When the Ca–H complex (Ca_Zr–H_i) in m-zirconia (charge 0, spin 1/2, about C1 symmetry, nucleus: Zr with 7 O at 2.07 to 2.23 Å, 3.56 Å from the atom with the most spin, mean of 2 alike) is calculated with PBEsol on HSE06 geometries (remark: this charge is never the stable one; the isotropic part lacks core polarization), the ⁹¹Zr anisotropic hyperfine coupling constant b (A∥ = a + 2b) is -0.59 MHz.